Simulation summary

[HSE06 (partly with r²SCAN force constants) + T-matrix and Boltzmann transport] aluminum nitride (AlN), aluminum-site boron (B_Al), neutral defect, directionally averaged (remark: the same calculation in r2SCAN missed its lab check): phononic thermal conductivity at 300 K with 1 × 10¹⁷ defects per cubic centimeter = 340 W m-1 K-1, lattice thermal conductivity at 300 K for a defect concentration of 1 × 10¹⁸ cm⁻³ = 339 W m-1 K-1, lattice thermal conductivity at 300 K for a defect concentration of 1 × 10¹⁹ cm⁻³ = 327 W m-1 K-1, lattice thermal conductivity κL (300 K, 1e20 defects/cm³) = 257 W m-1 K-1, 300 K lattice thermal conductivity at a defect density of 1E21 cm-3 = 133 W m-1 K-1
[PBEsol (partly with r²SCAN force constants) + T-matrix and Boltzmann transport] BN [F-43m], C on B's site, neutral, 1 unpaired electron (remark: the same calculation in r2SCAN missed its lab check; leaves out scattering by the defect's spin or reorientation): phononic thermal conductivity at 300 K with 1 × 10¹⁷ defects per cubic centimeter = 868 W m-1 K-1, lattice thermal conductivity at 300 K for a defect concentration of 1 × 10¹⁸ cm⁻³ = 864 W m-1 K-1, lattice thermal conductivity at 300 K for a defect concentration of 1 × 10¹⁹ cm⁻³ = 828 W m-1 K-1, lattice thermal conductivity κL (300 K, 1e20 defects/cm³) = 625 W m-1 K-1, 300 K lattice thermal conductivity at a defect density of 1E21 cm-3 = 301 W m-1 K-1
[PBEsol (partly with r²SCAN force constants) + T-matrix and Boltzmann transport] 4H-SiC [P63mc], Mn on Si's site, 4H polytype, quasi-cubic (k) Si site, charge +1, 2 unpaired electrons, no free-carrier scattering, 1e20 defects/cm³, averaged over directions (remark: the same calculation in r2SCAN missed its lab check on dopants that give free carriers; leaves out scattering by the defect's spin or reorientation; from a small supercell, whose images affect the defect strongly): lattice thermal conductivity at 300 K with defect scattering from the mass difference only = 284 W m-1 K-1
[PBEsol (partly with r²SCAN force constants) + T-matrix and Boltzmann transport] monoclinic hafnium oxide [P21/c, #14], hafnium-site lanthanum (La_Hf), defects of charge -1 at 1×10²⁰ cm⁻³, no scattering by free electrons or holes, mean over crystal directions (remark: the same calculation in r2SCAN missed its lab check on dopants that give free carriers; the defect's scattering is probably a little low; the host's anharmonic force constants fit less well than usual): κL (300 K, boundary MFP 20 nm) = 4.77 W m-1 K-1, κL (300 K, boundary MFP 100 nm) = 7.20 W m-1 K-1, κL (300 K, boundary MFP 1000 nm) = 9.90 W m-1 K-1
[PBEsol (partly with r²SCAN force constants) + T-matrix and Boltzmann transport] silicon (Si), silver interstitial (Ag_i), q = +1, no scattering by free electrons or holes (remark: the same calculation in r2SCAN missed its lab check on dopants that give free carriers): phononic thermal conductivity at 300 K with 1 × 10¹⁷ defects per cubic centimeter = 130 W m-1 K-1, lattice thermal conductivity at 300 K for a defect concentration of 1 × 10¹⁸ cm⁻³ = 123 W m-1 K-1, lattice thermal conductivity at 300 K for a defect concentration of 1 × 10¹⁹ cm⁻³ = 100 W m-1 K-1, lattice thermal conductivity κL (300 K, 1e20 defects/cm³) = 53.3 W m-1 K-1
[PBEsol (partly with r²SCAN force constants) + T-matrix and Boltzmann transport] rhombohedral indium gallium zinc oxide (ZnInGaO4) [R3m, #160], indium-site gold (Au_In), ordered structure, charge state +2, phonon-carrier scattering neglected, directionally averaged (remark: the same calculation in r2SCAN missed its lab check on dopants that give free carriers; the defect's scattering is probably a little low; the change in the bonds probably reaches beyond the atoms calculated; the real, disordered material conducts heat much less well): phononic thermal conductivity at 300 K with 1 × 10¹⁷ defects per cubic centimeter = 23.2 W m-1 K-1, lattice thermal conductivity at 300 K for a defect concentration of 1 × 10¹⁸ cm⁻³ = 23.2 W m-1 K-1, lattice thermal conductivity at 300 K for a defect concentration of 1 × 10¹⁹ cm⁻³ = 22.7 W m-1 K-1, lattice thermal conductivity κL (300 K, 1e20 defects/cm³) = 19.6 W m-1 K-1, 300 K lattice thermal conductivity at a defect density of 1E21 cm-3 = 11.6 W m-1 K-1
[HSE06 (partly with r²SCAN force constants) + T-matrix and Boltzmann transport] alpha-gallium oxide [R-3c, #167], gallium-site zirconium (Zr_Ga), defects of charge +1 at 1×10²⁰ cm⁻³, no scattering by free electrons or holes, mean over crystal directions (remark: the same calculation in r2SCAN missed its lab check on dopants that give free carriers): lattice thermal conductivity at 300 K with defect scattering from the mass difference only = 14.6 W m-1 K-1
[HSE06 (partly with r²SCAN force constants) + T-matrix and Boltzmann transport] indium phosphide (InP), phosphorus-site oxygen (O_P), charge state +1, free-carrier scattering neglected, defect concentration 1 × 10²⁰ cm⁻³ (remark: the same calculation in r2SCAN missed its lab check on dopants that give free carriers; the change in the bonds probably reaches beyond the atoms calculated): lattice thermal conductivity at 300 K with defect scattering from the mass difference only = 69.1 W m-1 K-1
[PBEsol (partly with r²SCAN force constants) + T-matrix and Boltzmann transport] gallium phosphide (GaP), hydrogen interstitial (H_i), charge state +1, free-carrier scattering neglected, defect concentration 1 × 10²⁰ cm⁻³ (remark: the same calculation in r2SCAN missed its lab check on dopants that give free carriers; the defect's scattering is probably a little low; rough, as an atom is too loosely held to be harmonic): κL (300 K, boundary MFP 20 nm) = 6.38 W m-1 K-1, κL (300 K, boundary MFP 100 nm) = 12.7 W m-1 K-1, κL (300 K, boundary MFP 1000 nm) = 19.8 W m-1 K-1
[HSE06 (partly with r²SCAN force constants) + T-matrix and Boltzmann transport] aluminum arsenide (AlAs), aluminum-site tungsten (W_Al), charge state +1, 2 unpaired electrons, free-carrier scattering neglected, defect concentration 1 × 10²⁰ cm⁻³ (remark: the same calculation in r2SCAN missed its lab check on dopants that give free carriers; the defect's scattering is probably a little low; leaves out scattering by the defect's spin or reorientation): lattice thermal conductivity at 300 K with defect scattering from force-constant changes only = 66.9 W m-1 K-1
[r²SCAN + T-matrix and Boltzmann transport] C [Fd-3m], La on C's site, charge -1, no free-carrier scattering (remark: this method missed its lab check on dopants that give free carriers): phononic thermal conductivity at 300 K with 1 × 10¹⁷ defects per cubic centimeter = 2330 W m-1 K-1, lattice thermal conductivity at 300 K for a defect concentration of 1 × 10¹⁸ cm⁻³ = 2150 W m-1 K-1, lattice thermal conductivity at 300 K for a defect concentration of 1 × 10¹⁹ cm⁻³ = 1340 W m-1 K-1, lattice thermal conductivity κL (300 K, 1e20 defects/cm³) = 372 W m-1 K-1
[r²SCAN + T-matrix and Boltzmann transport] α-alumina [R-3c, #167], aluminum-site manganese (Mn_Al), charge state +1, 3 unpaired electrons, free-carrier scattering neglected, defect concentration 1 × 10²⁰ cm⁻³ (remark: this method missed its lab check on dopants that give free carriers; the defect's scattering is probably a little low; leaves out scattering by the defect's spin or reorientation): κ_lat perpendicular to c at 300 K = 35.8 W m-1 K-1, c-axis lattice thermal conductivity κL at 300 K = 37.3 W m-1 K-1
[HSE06 (partly with r²SCAN force constants) + T-matrix and Boltzmann transport] rutile tin dioxide, tin-site nickel (Ni_Sn), neutral defects, 1 × 10²⁰ cm⁻³, directionally averaged (remark: the same calculation in r2SCAN missed its lab check): lattice thermal conductivity at 300 K with defect scattering from the mass difference only = 43.6 W m-1 K-1, lattice thermal conductivity at 300 K with defect scattering from force-constant changes only = 41.5 W m-1 K-1
[HSE06 (partly with r²SCAN force constants) + T-matrix and Boltzmann transport] zinc-blende boron phosphide, boron-site zirconium (Zr_B), charge state +1, off-center Zr, free-carrier scattering neglected, defect concentration 1×10²⁰ cm⁻³ (remark: the same calculation in r2SCAN missed its lab check on dopants that give free carriers; from a small supercell, whose images affect the defect strongly): lattice thermal conductivity at 300 K with defect scattering from the mass difference only = 166 W m-1 K-1, lattice thermal conductivity at 300 K with defect scattering from force-constant changes only = 195 W m-1 K-1
[HSE06 (partly with r²SCAN force constants) + T-matrix and Boltzmann transport] magnesium oxide (MgO), oxygen-site phosphorus (P_O), neutral charge state, 1 unpaired electron, defect concentration 1 × 10²⁰ cm⁻³ (remark: the same calculation in r2SCAN missed its lab check; leaves out scattering by the defect's spin or reorientation; the change in the bonds probably reaches beyond the atoms calculated): lattice thermal conductivity at 300 K with defect scattering from the mass difference only = 52.5 W m-1 K-1, lattice thermal conductivity at 300 K with defect scattering from force-constant changes only = 34.4 W m-1 K-1
[r²SCAN + T-matrix and Boltzmann transport] beta-silicon nitride, silicon-site germanium (Ge_Si), orientationally averaged, 1×10²⁰ cm⁻³ defects in the -2 charge state, Ge displaced on relaxation into an interstitial–vacancy-like pair, without phonon–carrier scattering (remark: this method missed its lab check on dopants that give free carriers; the defect's scattering is probably a little low; may not be converged in the phonon mesh; this method makes the pure crystal's conductivity far too high): κL (300 K, boundary MFP 20 nm) = 16.3 W m-1 K-1, κL (300 K, boundary MFP 100 nm) = 29.2 W m-1 K-1, κL (300 K, boundary MFP 1000 nm) = 48.8 W m-1 K-1
[HSE06 (partly with r²SCAN force constants) + T-matrix and Boltzmann transport] zinc-blende InAs [F-43m], Hf on In's site, charge +1, no free-carrier scattering, 1e20 defects/cm³ (remark: the same calculation in r2SCAN missed its lab check on dopants that give free carriers; the defect's scattering is probably a little low): κL (300 K, boundary MFP 20 nm) = 2.96 W m-1 K-1, κL (300 K, boundary MFP 100 nm) = 6.11 W m-1 K-1, κL (300 K, boundary MFP 1000 nm) = 11.5 W m-1 K-1
[HSE06 (partly with r²SCAN force constants) + Boltzmann transport (3- and 4-phonon scattering)] zinc-blende Ge0.5Si0.5 [F-43m, #216], site disorder neglected (remark: not checked against measurements; the real, disordered material conducts heat much less well): κL (300 K, isotopically pure) = 205 W m-1 K-1
[PBEsol (partly with r²SCAN force constants) + T-matrix and Boltzmann transport] cubic boron arsenide [F-43m, #216], nitrogen interstitial (N_i), q = -1, no scattering by free electrons or holes (remark: the same calculation in r2SCAN missed its lab check on dopants that give free carriers; from a small supercell, whose images affect the defect strongly; rough, as an atom is too loosely held to be harmonic; rough, as it relaxed to another structure than r2SCAN's; that move may be an artifact of one k-point; rough, as its distortion may be an artifact of one k-point): phononic thermal conductivity at 300 K with 1 × 10¹⁷ defects per cubic centimeter = 1240 W m-1 K-1, lattice thermal conductivity at 300 K for a defect concentration of 1 × 10¹⁸ cm⁻³ = 1130 W m-1 K-1, lattice thermal conductivity at 300 K for a defect concentration of 1 × 10¹⁹ cm⁻³ = 637 W m-1 K-1, lattice thermal conductivity κL (300 K, 1e20 defects/cm³) = 189 W m-1 K-1, 300 K lattice thermal conductivity at a defect density of 1E21 cm-3 = 69.1 W m-1 K-1
[HSE06 (partly with r²SCAN force constants) + T-matrix and Boltzmann transport] gallium nitride (GaN), gallium-site niobium (Nb_Ga), defects of charge +2 at 1×10²⁰ cm⁻³, no scattering by free electrons or holes, mean over crystal directions (remark: the same calculation in r2SCAN missed its lab check on dopants that give free carriers; from a small supercell, whose images affect the defect strongly): lattice thermal conductivity at 300 K with defect scattering from the mass difference only = 207 W m-1 K-1